{"compound": "one Ir atom inserted into a silicon-rich a-SiN:H network containing 13% hydrogen", "system": "averaged over the lowest-energy site in each cell", "method": "DD-PBE0 on r2SCAN geometries", "remark": "not checked against measurements; the glass is a bond-switching model; an electronic state is unsure", "(0/+1) charge transition level above the VBM [eV]": 1.61, "(-1/0) charge transition level above the VBM [eV]": 1.78}
{"compound": "alpha-quartz silica", "space_group": "P3_221", "system": "carbon dopant on an oxygen site next to interstitial copper, ground-state configuration in each charge state", "method": "HSEsol", "remark": "the spin is unsure; not checked against measurements", "(0/+1) charge transition level above the VBM [eV]": 3.11, "pressure derivative of the (+1/0) level position above the valence-band maximum [meV/GPa]": 56, "shift per unit pressure of the (+1/0) trap depth measured from the conduction band edge, EC − ET [meV/GPa]": 48}
{"compound": "monoclinic zirconia", "space_group": "P2_1/c", "system": "calcium dopant on a zirconium site next to the oxygen vacancy, ground-state configuration in each charge state", "method": "HSE06", "remark": "its two charges lie on unlike sites or axes; not checked against measurements", "(-1/0) charge transition level above the VBM [eV]": 4.25, "pressure derivative of the (0/-1) level position above the valence-band maximum [meV/GPa]": 1, "shift per unit pressure of the (0/-1) trap depth measured from the conduction band edge, EC − ET [meV/GPa]": -4}
{"compound": "monoclinic HfO2", "space_group": "P21/c", "system": "Ca on Hf's site next to interstitial H, in its lowest form at each charge", "method": "r2SCAN", "remark": "the pair may not be bound; not checked against measurements", "(-3/-1) charge transition level above the VBM [eV]": 3.77, "pressure derivative of the (-1/-3) level position above the valence-band maximum [meV/GPa]": 17, "shift per unit pressure of the (-1/-3) trap depth measured from the conduction band edge, EC − ET [meV/GPa]": -12}
{"compound": "zinc-blende gallium arsenide", "system": "arsenic vacancy next to interstitial hydrogen, net moment 0 μB in the 0 state and 1 μB in the -1 state, metastable atomic configuration in the 0 and -1 states", "method": "HSE06", "remark": "one charge is never the lowest (negative U)", "(-1/0) charge transition level above the VBM [eV]": 1.20, "(-1/0) charge transition level below the CBM [eV]": 0.15}
{"compound": "zinc atom replacing hafnium in a free-standing 1T-HfS2 monolayer", "method": "HSE06", "remark": "such values missed their lab check", "(0/+2) charge transition level above the VBM [eV]": 0.37, "(0/+2) charge transition level below the CBM [eV]": 1.81, "vacuum-referenced (+2/0) charge transition level [eV]": -6.68, "(-2/0) charge transition level above the VBM [eV]": 1.17, "(-2/0) charge transition level below the CBM [eV]": 1.01, "vacuum-referenced (0/-2) charge transition level [eV]": -5.88}
{"compound": "HfSiO4", "space_group": "I41/amd", "system": "Pd on Si's site", "method": "G₀W₀@r2SCAN + r2SCAN relaxation energies", "remark": "less sure for a partly filled d or f shell; an unsure finite-size correction; the host's gap may be too narrow; not converged with the cell's size; not checked against measurements", "(-4/-3) charge transition level above the VBM [eV]": 6.22}
{"compound": "zincite (zinc oxide)", "system": "gold dopant on a zinc site, ground-state configuration in each charge state", "method": "r2SCAN", "remark": "not checked against measurements", "(-1/0) charge transition level above the VBM [eV]": 0.70, "pressure derivative of the (0/-1) level position above the valence-band maximum [meV/GPa]": 7, "shift per unit pressure of the (0/-1) trap depth measured from the conduction band edge, EC − ET [meV/GPa]": 3, "observed": "ZnO (P63mc): defect level above the valence band = 450 meV (for Au, acceptor, approximate)"}